First-principles data

Calculations on V_Zn^× in MgZnSn2O6 (space group R3, rhombohedral) (40-atom supercell, elemental reference states) with DFT (PBEsol) yield an energy of formation of 6.4 eV. With DFT-LDA, we obtain for V_O^× (site 1 of 5) in Mn2SnMoO7 (space group Cm, monoclinic) (33-atom supercell, elemental reference states) an energy of formation of 3.0 eV.